Simulation summary

tantalum chromium molybdenum carbide TaCrMoC₃ [No. 156], +2% biaxial strain in (0001), no Poisson relaxation | DFT-PBEsol | calculated band gap Eg: 0.00 eV
ordered GaTe₀.₅Se₀.₅, 2D sheet | revPBE (remark: without LO-TO splitting) | highest optical phonon frequency at Γ: 273 cm⁻¹